Computed values

CaPdTe (space group P6_3/mmc, #194) was studied in r²SCAN, where its Pd 4d orbital occupancy per atom equals 9.6, its centre of gravity of the occupied Pd 4d states with respect to the Fermi energy equals -3.48 eV, its Te 5s orbital occupancy per atom equals 1.8, its centre of gravity of the occupied Te 5s states with respect to the Fermi energy equals -12.95 eV, its Te 5p orbital occupancy per atom equals 4.9 and its centre of gravity of the occupied Te 5p states with respect to the Fermi energy equals -4.51 eV.